At the r2SCAN level, Ru substituting for Ag in Ag (Fm-3m) (1 in 27) shows a lattice constant a of 4.091 angstrom, a ⟨d⟩ from the doped site to its 12 NNs of 2.867 angstrom and a volume change per atom of -0.860 %.
At the N12 level, monoclinic AgBO<sub>2</sub> (C2/c) shows an effective mass of electrons of 0.72 m0.